DFT results

compound  symmetry  case  method  remark  result  observed
RbAgMg2Sb2 (rubidium silver magnesium antimonide)  No. 99  -  HISS  -  density of states within about 0.4 eV of the Fermi level 0.093 states/eV per atom  -
Be4CdZn3Se8 (beryllium cadmium zinc selenide)  No. 156  -  PET-MAD-S 1.6 (machine-learned potential)  without LO-TO splitting  highest zone-center phonon 550 cm⁻¹  -
Sn2Mn2S3Te  No. 6  -  r²SCAN  -  magnetic moment 0.00 μB per atom  -
Zr4SSe7  P3m1  -  HSE06+D3(BJ)  -  calculated smallest direct gap 1.720 eV  -
ZrAs2O6F2  No. 164  at a pressure of 8 GPa  HSE06+D3  without LO-TO splitting  highest zone-center phonon 1075 cm⁻¹  -
Zn2SnSiN4  No. 6  -  HSE12  -  calculated band gap 1.55 eV  -
InAl3PAs3  No. 25  uniaxially strained by -2% along [010]  GGA-PBEsol  -  volume 23.2 Å³ per atom  -
PdP2 (palladium phosphide)  No. 15  -2.4% axial strain along [001] at fixed cross-section  HSE  -  calculated band gap 1.10 eV  unstrained PdP2 (C2/c): band gap 0.65 eV
VSe (vanadium selenide)  No. 194  uniaxially strained by -2% along [0001]  GGA-PBEsol  not the ground state; without LO-TO splitting  highest zone-center phonon 256 cm⁻¹  -
K2BaSnI6 (potassium barium tin iodide)  No. 146  uniaxially strained by -1.6% along [11-20]  HSE  without LO-TO splitting  highest zone-center phonon 106 cm⁻¹  -
RbAgTe (rubidium silver telluride)  No. 129  -  GGA-PBEsol  doubtful  static dielectric constant 12.0  -
C3Si5Ge8  No. 160  -  GGA-PBEsol  -  elastic Debye temperature 466.1 K  -
In2Al2P3As  P-4m2  -  HSE  without LO-TO splitting  highest zone-center phonon 425 cm⁻¹  -
FeGaSi  F-43m  on the lattice of FeGaGe  HSE  -  spin polarisation near the Fermi level -18.12 %; largest spin moment on one atom 2.224 μB  -
InAlO3 (indium aluminum oxide)  No. 160  (11-20) biaxial strain, ε∥ = -3.6%, ε⊥ = 0  r2SCAN0  -  calculated band gap 5.59 eV  -
K3Au2Br (potassium gold bromide)  No. 123  -  HSE  -  calculated band gap 0.49 eV  -